Calculated properties

At the transition-state theory with Eckart tunneling on ωB97M-V//ωB97X-D3(BJ) level, Mo(OH)F₅ + H₂O → Mo(OH)₂F₄ + HF (gas-phase protonolysis) (remark: this method missed its lab check on rates) shows a log10 per-collision reaction probability (HPL, 100 °C) of -12.7, a log10 per-collision reaction probability (HPL, 200 °C) of -11.2, a log10 per-collision reaction probability (HPL, 300 °C) of -10.2 and a log10 per-collision reaction probability (HPL, 400 °C) of -9.5.
At the transition-state theory with Eckart tunneling on ωB97M-V//ωB97X-D3(BJ) level, the gas-phase ligand exchange MoOCl4 + In(CH3)3 → MoO(CH3)Cl3 + In(CH3)2Cl (remark: not checked against measurements; part of the path wasn't followed, so the barrier may be higher; overstated, as the saddle lies below the reactants) shows a log10 per-collision reaction probability (HPL, 100 °C) of -4.5, a log10 per-collision reaction probability (HPL, 200 °C) of -5.0, a log10 per-collision reaction probability (HPL, 300 °C) of -5.3 and a log10 per-collision reaction probability (HPL, 400 °C) of -5.4.